Simulation summary

According to PBE+D3(BJ), a silicon-on-bismuth substitution in a sheet of BiTeI (+0.75% in-plane biaxial strain, 14.3% Si doping) has a net magnetic moment of the simulation cell (spin only) of 1 μB and a max. atomic spin moment ms of 0.344 μB.